Calculated properties

* trigonal LiMnIrO6(11-20) slab in P312, no. 149, film 5.0 angstroms in thickness: r²SCAN surface energy σ 0.8 J m-2
* mitrofanovite Pt3Te4 in R-3m, (11-20) surface, 6.0 Å film: MS-B86bl (remark: doubtful: it includes the strain energy of another functional's geometry) surface energy σ 0.9 J m-2
* tetragonal IrPt3(100) slab in P4/nmm, no. 129, film 4.1 angstroms in thickness: HSE06 (remark: doubtful: it includes the strain energy of another functional's geometry) surface energy σ 2.4 J m-2
* rhombohedral Ta2Nb5(0001) slab in R-3m, no. 166, film 6.6 angstroms in thickness: LDA (remark: doubtful: it includes the strain energy of another functional's geometry) surface energy σ 3.1 J m-2
* IrSn4 in P4/nbm, (100) surface, 12.7 Å film: PBEsol surface energy σ 1.1 J m-2
* tetragonal Y5PtAu4(110) slab in P4/mmm, no. 123, film 10.0 angstroms in thickness: vdW-DF3-opt2 (remark: doubtful: it includes the strain energy of another functional's geometry) surface energy σ 1.2 J m-2
* orthorhombic FePt3Ni4(010) slab in Immm, no. 71, film 7.5 angstroms in thickness: HSE06 (remark: doubtful: it includes the strain energy of another functional's geometry) surface energy σ 1.9 J m-2
* La3In2Ga2 in C2/m, (010) surface, 4.1 Å film: optB88-vdW (remark: doubtful: it includes the strain energy of another functional's geometry) surface energy σ 1.0 J m-2
* rhombohedral Ba4N2HBr(11-20) slab in R-3m, no. 166, film 10.0 angstroms in thickness: HISS (remark: doubtful: it includes the strain energy of another functional's geometry) surface energy σ 0.5 J m-2
* tetragonal Hf2ZrC3(110) slab in I4/mmm, no. 139, film 9.3 angstroms in thickness: vdW-DF3-opt2 (remark: doubtful: it includes the strain energy of another functional's geometry) surface energy σ 2.1 J m-2
* monoclinic Fe4B3(001) slab in C2/c, no. 15, film 11.1 angstroms in thickness: LDA (remark: doubtful: it includes the strain energy of another functional's geometry) surface energy σ 4.0 J m-2
* tetragonal Sr2PdAg(110) slab in P4/mmm, no. 123, film 10.6 angstroms in thickness: HISS (remark: doubtful: it includes the strain energy of another functional's geometry) surface energy σ 0.5 J m-2
* monoclinic HgPb2Br4(001) slab in C2/m, no. 12, film 21.7 angstroms in thickness: PET-MAD-S 1.6 (machine-learned potential) surface energy σ 0.2 J m-2
* triclinic CdHg2SeO6(001) slab in P-1, no. 2, film 13.9 angstroms in thickness: MACE-MPA-0+D3(BJ) (machine-learned potential) surface energy σ 0.4 J m-2
* monoclinic Cs2In2As2O(010) slab in C2/m, no. 12, film 6.5 angstroms in thickness: SevenNet-l3i5+D3(BJ) (machine-learned potential) surface energy σ 0.5 J m-2
* tetragonal FrCdP(100) slab in P4/nmm, no. 129, film 20.2 angstroms in thickness: HSE06 surface energy σ 0.4 J m-2
* IrCo2Pt in R-3m, (11-20) surface, 6.6 Å film: r²SCAN surface energy σ 2.3 J m-2
* orthorhombic NbRhNi(010) slab in Amm2, no. 38, film 5.4 angstroms in thickness: HSE06 (remark: doubtful: it includes the strain energy of another functional's geometry) surface energy σ 2.7 J m-2
* Fe4Pt4Ni in I4/mmm, (100) surface, 8.1 Å film: PBEsol surface energy σ 2.5 J m-2
* orthorhombic GaAl2As2Sb(010) slab in Imm2, no. 44, film 6.2 angstroms in thickness: HSE06 surface energy σ 0.8 J m-2
* trigonal Nb3VN4(11-20) slab in P3m1, no. 156, film 7.8 angstroms in thickness: LDA (remark: doubtful: it includes the strain energy of another functional's geometry) surface energy σ 1.9 J m-2
* Ti2InN in P63/mmc, (10-10) surface, 10.6 Å film: HSE06 (remark: doubtful: it includes the strain energy of another functional's geometry) surface energy σ 2.3 J m-2
* orthorhombic Ti2V2GaS8(110) slab in Imm2, no. 44, film 4.8 angstroms in thickness: HISS (remark: doubtful: it includes the strain energy of another functional's geometry) surface energy σ 0.3 J m-2
* tetragonal Ba2Ag2CoO2Se2(100) slab in I4/mmm, no. 139, film 4.0 angstroms in thickness: SevenNet-0 (machine-learned potential) surface energy σ 0.5 J m-2
* tetragonal Zr4NbN4(100) slab in I4/m, no. 87, film 10.6 angstroms in thickness: HSE06 (remark: doubtful: it includes the strain energy of another functional's geometry) surface energy σ 2.2 J m-2
* ScV2Ga4 in I4/mmm, (101) surface, 8.0 Å film: r2SCAN+D3(BJ)-ATM (remark: doubtful: it includes the strain energy of another functional's geometry) surface energy σ 1.9 J m-2
* hexagonal LaRhSn(10-10) slab in P-62m, no. 189, film 19.3 angstroms in thickness: N12 (remark: doubtful: it includes the strain energy of another functional's geometry) surface energy σ 1.2 J m-2
* orthorhombic Ti6WIr5(010) slab in Cmmm, no. 65, film 6.4 angstroms in thickness: HSE06 (remark: doubtful: it includes the strain energy of another functional's geometry) surface energy σ 2.3 J m-2
* rhombohedral YLuO3(10-11) slab in R-3, no. 148, film 9.3 angstroms in thickness: HSE06 surface energy σ 1.8 J m-2
* L12 TiIr3 in Pm-3m, (311) surface, 6.9 Å film: vdW-DF3-opt1 (remark: doubtful: it includes the strain energy of another functional's geometry) surface energy σ 3.4 J m-2
* hexagonal CaAuSb(11-20) slab in P6_3mc, no. 186, film 7.0 angstroms in thickness: PET-MAD-S 1.6 (machine-learned potential) surface energy σ 0.8 J m-2
* trigonal Hf2ZrSiC4(11-20) slab in P3m1, no. 156, film 3.5 angstroms in thickness: r²SCAN surface energy σ 1.6 J m-2